Task: estimate the GGA-PBEsol result for Cd2HgZn3S6 [P3m1] (-2% biaxial strain in the (10-10) plane).
Answer: volume 21.5 Å^3/atom

Q: What does HSE06 give for monoclinic GaAl2N2P [Cm]?
A: The theoretical smallest direct gap is 0.917 eV.

Task: estimate the GGA-PBEsol result for NaAuO2 [C2/m].
Answer: length of lattice vector a 6.630 angstrom, unit cell dimension b 3.017 angstrom, cell length c 6.147 angstrom, crystal density 7.786 g/cm^3, average nearest-neighbor distance ⟨dNN⟩ 2.106 angstrom and lattice parameter β (conventional cell) 119.1 °

Q: What does MACE-MPA-0 (machine-learned potential) give for cubic YScInGa [F-43m]?
A: The volume is 23.3 Å^3/atom.

Task: estimate the GGA-PBEsol result for trigonal MgCd2S3 [P3m1].
Answer: lowest optical phonon frequency at Γ (imaginary shown as negative) 27.69 cm^-1, average electronic part of the relative permittivity 5.443 and static refractive index n(0) averaged over directions 2.333

Q: What does GGA-PBEsol give for tetragonal Ca2CdZn2Te5 [I-4m2]?
A: The volume is 34.6 Å^3/atom.

Task: estimate the HSE06 result for rhombohedral Na4ZnAs2 [R-3m] (-2.4% biaxial strain in the (0001) plane).
Answer: lowest optical phonon frequency at Γ (imaginary shown as negative) 41.66 cm^-1

Q: What does optB88-vdW give for tetragonal Na2SrSiO4 [I-42m]?
A: The directionally averaged hole effective mass (harmonic mean) is 3.696 m_0 and the highest Γ-point phonon frequency of the simulation cell is 835.9 cm^-1.

Q: What does rev-vdW-DF2 give for trigonal YZr2N3 [P-3m1]?
A: The theoretical band gap is 0.00 eV.

Task: estimate the GGA-PBEsol result for rhombohedral Os4Si3Ge [R3].
Answer: directionally averaged hole effective mass (harmonic mean) 1.024 m_0, Voigt–Reuss–Hill shear modulus 82.69 GPa, E_Hill 220.8 GPa, elastic stiffness coefficient c11 387.2 GPa and elastic stiffness coefficient c12 162.2 GPa

Task: estimate the PBEsol+SOC result for cubic TiFeIrZn [F-43m].
Answer: near-Fermi-level density of states (DOS, window half-width ≈ 0.2 eV) 0.913 states/eV per atom, largest local spin magnetic moment μ_spin 1.221 μ_B and maximum on-site orbital magnetic moment (absolute value) 0.098 μ_B

Q: What does GGA-PBEsol give for cubic PtIrAl2 [Fm-3m]?
A: The lowest optical phonon frequency at Γ (imaginary shown as negative) is 105.9 cm^-1.

Q: What does MACE-MPA-0 (machine-learned potential) give for monoclinic Ag3As11 [Cm] (+2% biaxial strain in the (001) plane, other dimensions held) (remark: without LO-TO splitting)?
A: The ω_max(Γ) is 234 cm^-1.

Q: What does PET-OMAD-S (machine-learned potential) give for tetragonal LaSc2Ga3 [P4/mmm] (-1.6% biaxial strain in the (001) plane)?
A: The volume is 20.1 Å^3/atom.

Task: estimate the GGA-PBEsol result for rhombohedral Rb4BeAs2 [R-3m].
Answer: volume 37.3 Å^3/atom

Task: estimate the HSE06 result for triclinic WNbZrSnS8 [P-1].
Answer: compression modulus 38 GPa